ωB97X-D3(BJ) gives gaseous Mg(NH2)⁻ (singlet, anion of: amidomagnesium) a Mg–N interatomic distance of 1.983 Å.

ωB97X-D3(BJ) gives gaseous Mg(NH2)(OiPr)⁻ (doublet, anion of: amido(isopropoxo)magnesium) a Mg–N interatomic distance of 1.951 Å, a Mg–O interatomic distance of 1.870 Å and a N–Mg–O valence angle of 122 °.

r2SCAN gives the Mg-N pair (Mg on Cu's site and interstitial N) in Cu in Fm-3m (108-site supercell) a distance between the magnesium and nitrogen atoms in the most energetically favorable arrangement found of 2.00 Å.